* a-(Al2O3)0.399(ZrO2)0.308(HfO2)0.294: r²SCAN with HSE06's shift (remark: a learned potential made the glass) calculated Tauc gap energy ET 5.52 eV, refractive index at a wavelength of 633 nm 1.903